According to GFN1-xTB (tight binding), In₅P₄Sb in I-4m2 (-1.5% axial strain in the [001] direction) has a strain energy Es of 0.819 meV/atom and a longitudinal stress in uniaxial tension (+) or compression (−) of -0.597 GPa.